r2SCAN with HSE06 band edges gives Cl on O's site in In7GeIrO8 (F-43m) (site 16e at 0.88 0.88 0.88) a transition level ε(1+/0) measured from the VBM of 1.38 eV and a transition level ε(1+/0) measured down from the CBM of 0.01 eV.
r2SCAN+rVV10 with HSE06 band edges gives the point defect Nb(Mo) in WMoSe₂S₂ (P6̄m2) a transition level ε(0/1-) measured from the VBM of 0.09 eV and a transition level ε(0/1-) measured down from the CBM of 1.17 eV.
hybrid DFT (HSE06) gives the point defect As(S) in sodalite-type Mg₄P₆N₁₂S a transition level ε(3+/1+) measured from the VBM of 0.36 eV, a transition level ε(3+/1+) measured down from the CBM of 5.99 eV, a transition level ε(1+/0) measured from the VBM of 1.13 eV, a transition level ε(1+/0) measured down from the CBM of 5.22 eV, a transition level ε(0/1-) measured from the VBM of 2.39 eV and a transition level ε(0/1-) measured down from the CBM of 3.96 eV.
hybrid DFT (HSE06) predicts that the point defect I(Se) in δ-gallium selenide (P6₃mc) (2a (0, 0, 0.36)) has a transition level ε(1+/0) measured from the VBM of 1.39 eV, a transition level ε(1+/0) measured down from the CBM of 0.47 eV, a transition level ε(0/1-) measured from the VBM of 1.43 eV and a transition level ε(0/1-) measured down from the CBM of 0.43 eV.
hybrid DFT (HSE06) predicts that the point defect Se(P) in cadmium diphosphide (I4₁22) has a transition level ε(1+/0) measured from the VBM of 1.35 eV and a transition level ε(1+/0) measured down from the CBM of 0.02 eV.
r2SCAN with HSE06 band edges gives the point defect Vac(Li) in lithium cyanamide (I4/mmm) (remark: further charges may be stable) a transition level ε(0/1-) measured from the VBM of 1.42 eV and a transition level ε(0/1-) measured down from the CBM of 3.47 eV.
hybrid DFT (HSE06) predicts that the point defect Mg(Bi) in BiMgVO₅ (P2₁/c) (remark: further charges may be stable) has a transition level ε(1+/1-) measured from the VBM of 0.77 eV and a transition level ε(1+/1-) measured down from the CBM of 3.63 eV.
r2SCAN with HSE06 band edges gives Al on Zn's site in CaZnO2 (Pna21) a transition level ε(1+/0) measured from the VBM of 3.77 eV and a transition level ε(1+/0) measured down from the CBM of 0.07 eV.